{"formula": "LaRuCuSn2", "sg": "P4/nmm", "xc": "r²SCAN", "formation enthalpy [eV atom⁻¹]": -0.41}